Simulation summary

PBEsol gives Ba7 Pb2 Sr1 Te10 (space group Amm2) an average volume per atom of 39.9 Å³/atom. vdW-DF2 predicts that the (110) surface of InGa2AlO6 (space group C2/c) (13.0 Å film) has an electron affinity (EA) of 5.14 eV. PBEsol+D3(BJ) predicts that an isolated sheet of As2 S1 Se2 (space group R3̄m) (3 layers) has an ionization potential of 4.97 eV. PBEsol predicts that the Nb1 Pd1 Ta1(100) surface (space group P4/nmm) (4.9 Å film) has a work function Φ of 4.04 eV.